We ran hybrid DFT (HSE06) on α-tungsten monoboride (I4_1/amd) and found that its density of electronic states g(E) within roughly 0.2 eV on either side of the Fermi level is 0.241 states/eV per atom. We ran DFT (r2SCAN) on LaYBi (I4/mmm) and found that its average volume per atom is 31.1 Å^3/atom.